formula; space group; system; theory; remark; result; measured
TiV₂WN₂; Imm2; (100) surface plane, 5.9-Å-thick slab; r2SCAN meta-GGA; -; "average nearest-neighbor distance 1.942 Å; extent of the slab's atomic coordinates along the surface normal 4.443 Å; minimum distance between any two atoms 1.849 Å"; -
Cd4Au4InSn3; P-43m; -; r2SCAN meta-GGA; -; enthalpy of formation -0.21 eV/atom; -
TiAlV₂C₄; C2/m; -; DFT-LDA; -; near-Fermi-level density of states (DOS, window half-width ≈ 0.2 eV) 0.311 states/eV per atom; -
YHfSb; -; (100) film, about 8 Å thick (on the ordered crystal's own axes), with Gd for the outermost Y; HSE06 hybrid DFT; -; theoretical electronic band gap 0.00 eV; -
ordered Ga₀.₄Al₀.₆N; R3m; Zn substituting for Al (Zn_Al) (site 1 of 3), 1 in every 21 substituted; vdW-DF-C09; doubtful: the moment doesn't fit the electron count, so bands are partly filled on this k-mesh; "total spin moment ms of the cell 0.542 μ_B; maximum atom-resolved spin moment 0.094 μ_B"; -
Ta₃Fe; Pm-3n; neutral Fe vacancy (V_Fe), supercell of 32 atoms, under iron-rich conditions; BEEF-vdW; -; defect formation enthalpy ΔHf 3.69 eV; -
Cs₂KRhCl₆; Fm-3m; neutral Cl vacancy (V_Cl), 40-atom host supercell; r2SCAN meta-GGA; -; largest displacement magnitude among host-lattice atoms 0.225 Å; -
ordered In₀.₅Ga₀.₅P; Cm; (010) surface plane, 6.0-Å-thick slab; HSE06 hybrid DFT; -; theoretical direct gap Eg,dir 1.392 eV; bulk In0.5Ga0.5P (alloy, F-43m): band gap 1.9 eV (298 K, direct, random alloy (disordered Ga/In))
CaAuAl2; Cmcm; In substituting for Al, 1 in 16; r2SCAN meta-GGA; -; energy of substitution 0.06 eV; -
RuCuGa₂; P4/mmm; (110) surface plane, 8.8-Å-thick slab; r2SCAN meta-GGA; -; theoretical electronic band gap 0.00 eV; -
MoCr₄; I4/m; -; MACE-MPA-0 (machine-learned potential); -; atomic volume 12.7 Å³ per atom; -
Re₄Al₁₁; P-1; neutral Al vacancy (V_Al) (site 4 of 6), 30-atom host supercell; DFT (PBEsol); -; near-Fermi-level density of states (DOS, window half-width ≈ 0.4 eV) 0.389 states/eV per atom; -
SnPt3S4Se4; Cm; sheet, 2 layers; r2SCAN+D3(BJ); -; theoretical electronic band gap 1.06 eV; -
ScCoH₃; Cmcm; (100) surface plane, 6.9-Å-thick slab; DFT-LDA; -; ionisation energy 3.35 eV; -
La₃Ru₂Zn₉; C2/m; Sr substituting for La (Sr_La) (17-fold site), 1 in every 6 substituted; r2SCAN meta-GGA; -; near-Fermi-level density of states (DOS, window half-width ≈ 0.4 eV) 0.604 states/eV per atom; -
Pt₂In₃; P-3m1; -; DFT-LDA; doubtful: it includes the strain energy of another functional's geometry; enthalpy of formation -0.43 eV/atom; -
AlGe₁₃C₂; Cm; pair in the middle configuration; DFT (PBEsol); -; "near-Fermi-level density of states (DOS, window half-width ≈ 0.4 eV) 0.171 states/eV per atom; defect–defect interaction energy (negative if attractive) -0.054 eV"; -
Hf2Zr3TiFeSe2; Cm; -; r2SCAN meta-GGA; -; theoretical electronic band gap 0.00 eV; -
SnGeO₃; Cmcm; -; r2SCAN+D3(BJ); -; atomic volume 12.6 Å³ per atom; -
Cu2ZnSnSe4; I-42m; As substituting for Cu, 1 in 10; HSE06 hybrid DFT; doubtful; energy of substitution 3.70 eV; -
MgTi₂C; R-3m; neutral Mg vacancy (V_Mg), pure-element reservoirs, 28-atom supercell; DFT (PBEsol); -; defect formation enthalpy ΔHf 1.57 eV; -
Ni3Te2Se4; C2/m; (110) surface, 14.4 Å film; r2SCAN meta-GGA; -; "average nearest-neighbor distance 2.388 Å; extent of the slab's atomic coordinates along the surface normal 13.82 Å; minimum distance between any two atoms 2.246 Å"; -
Sn₂AsTe; R-3m; I substituting for Te (I_Te), 1 in every 7 substituted; BLYP; doubtful: it includes the strain energy of another functional's geometry; energy of substitution -0.75 eV; -
ordered Cd₀.₅Mg₀.₃₇₅Zn₀.₁₂₅S₀.₂₅Te₀.₇₅; Cm; -; BEEF-vdW; -; theoretical electronic band gap 1.04 eV; -
Ni₂C; I4/mcm; -; PBEsol+DMFT; -; "maximum long-time d-shell magnetic moment in the paramagnetic phase 0.030 μ_B; largest equal-time local magnetic moment of any d shell 1.054 μ_B; ratio of the quasiparticle effective mass to the band mass 1.277"; -
RhTe6Br3; R-3c; S substituting for Br, 1 in 12; HSE06+D3(BJ); doubtful: it includes the strain energy of another functional's geometry; energy of substitution 1.68 eV; -
Ca₅Mg₄Y; P4/mmm; (101) surface plane, 3.8-Å-thick slab; r2SCAN meta-GGA; -; "average nearest-neighbor distance 3.383 Å; extent of the slab's atomic coordinates along the surface normal 3.712 Å; minimum distance between any two atoms 3.307 Å"; -
TiNiGe; -; (110)-oriented film, roughly 8 angstroms thick, using the ordered phase's crystallographic axes, outermost germanium atoms replaced by silicon; DFT (PBEsol); -; ionisation energy 4.09 eV; -
Hf3NbAl2C2; P3m1; Ge substituting for Al (next to 6 Al, 3 Hf and 3 Nb), 1 in 8; r2SCAN+SOC; -; energy of substitution -0.30 eV; -
La₅Pt₂; C2/c; (001) surface plane, 10.8-Å-thick slab; DFT (PBEsol); -; work function Φ 3.08 eV; -
Ta2Si; I4/mcm; (100) surface, 6.1 Å film; DFT (PBEsol); -; theoretical electronic band gap 0.00 eV; bulk Ta2Si (I4/mcm): band gap 0 eV (metallic, no gap)
Hf₃Te₂; I4/mmm; Al substituting for Hf (Al_Hf) (10-fold site), 16.7% Al doping; DFT-LDA; -; near-Fermi-level density of states (DOS, window half-width ≈ 0.4 eV) 0.578 states/eV per atom; -